{"formula": "V_O–H pair near the monoclinic HfO2(001)/amorphous SiO2 heterointerface", "case": "m-HfO2 side of interface 2, defect-interface separation 0.5 Å", "xc": "DFT (r2SCAN)", "remark": "one site in one model; the same calculation in HSE06 missed its lab check", "trap level E_t(+1/-1) above E_V of monoclinic HfO2 [eV]": 3.50}